{"compound": "HfTi3N2", "space_group": "Amm2", "method": "Ziman's formula (on r²SCAN's electron-phonon coupling, with PBEsol's spin-orbit correction)", "r2SCAN phonon-limited temperature coefficient of resistivity α at room temperature with any correction for spin-orbit coupling [% per K]": 0.440}